## BiSb6As [R3m]
r2SCAN meta-GGA results
volume: 31 Å³/atom

## AlIn3O4 [Amm2]
r2SCAN meta-GGA results
volume: 17 Å³/atom

## AgCoCl3 [Cmc2_1]
r²SCAN+D3(BJ) results
remark: not the ground state
volume: 24 Å³/atom

## Cs3Tl2GaO6 [C2/m]
SevenNet-0 (machine-learned potential) results
volume: 18 Å³/atom